First-principles data

Compound, System, Theory, Remark, Added thermal resistivity at 300 K [m K/kW]
beta-silicon nitride, "gold-for-silicon substitution, charge state -3, off-center Au, free-carrier scattering neglected, defect concentration 1×10²⁰ cm⁻³, directionally averaged", HSE06 (partly with r2SCAN force constants) + T-matrix and Boltzmann transport, the same calculation in r2SCAN missed its lab check on dopants that give free carriers; the defect's scattering is probably a little low; this method makes the pure crystal's conductivity far too high, 18